r²SCAN+rVV10 with HSE06 band edges gives I4/mmm Hf3Te2(001) on Pbcn Rh2O3(100) (remark: this method failed a lab check: a barrier's change between two metals on one substrate) a Schottky barrier height for electrons of 1.48 eV and a Schottky barrier height for holes of 1.08 eV.